We ran SevenNet-0 (machine-learned potential) on CsPbO6I (P312, no. 149) and found that its bulk modulus B is 29 GPa.